| Formula | Symmetry | Case | Functional | Ionisation energy [eV] |
|---|---|---|---|---|
| AgGaSeS(011) surface | I212121 | S termination above Ga, from the bulk band edges | r²SCAN | 6.00 |
| Ba2ZnF6(311) surface | Cmce | half a layer of F termination above 2 F and 2 F, from the bulk band edges | HSE06 | 8.67 |
| CaB2O(OH)6·2H2O | P-1 | (100) surface, ending in H over O, from the bulk band edges | HSE06 | 7.79 |
| LiScSi2O6(110) surface | C2/c | O termination above Sc, from the bulk band edges | r²SCAN | 7.92 |
| Y4C3(110) surface | I-43d | half a layer of Y termination above Y, from the bulk band edges | HSE06 | 3.32 |
| chalcopyrite copper thiogallate(102) surface | - | CuGaS2 termination above CuGaS2, from the bulk band edges | HSE06 | 5.96 |
| GaVO4 | I-4 | (112) surface, ending in O over GaV, from the bulk band edges | r²SCAN | 9.13 |
| BaV3O8(100) surface | P21/m | 2 O termination above O, from the bulk band edges | HSE06 | 8.29 |
| SrVN2(110) surface | P21/c | half a layer of V2N4 termination above SrV, from the bulk band edges | HSE06 | 3.52 |
| CuAlSeS(11-1) surface | Cc | S termination above Al, from the bulk band edges | r²SCAN | 5.43 |
| Ag3InAl2Se6 | I-4 | (103) surface, ending in 2 Se over Se and 3 Al, from the bulk band edges | r2SCAN+rVV10 | 5.96 |
| Ca2RhNbO6(001) surface | P21/c | 2 O termination above RhNb, from the bulk band edges | HSE06 | 6.04 |
| Ba4InNbO8(100) surface | Cmmm | 2 O termination above Ba4InNbO4, from the bulk band edges | r²SCAN | 5.32 |
| delafossite AgRhO2(01-12) surface | - | O termination above AgRh, from the bulk band edges | r²SCAN | 4.97 |
| Ba4HfRu3O12(10-11) surface | R-3m | half a layer of Hf termination above Ba, from the bulk band edges | HSE06 | 4.48 |
| ordered Ba0.5Sr0.5As(10-11) surface | P-62m | half a layer of Sr termination above BaAs, from the bulk band edges | HSE06 | 3.10 |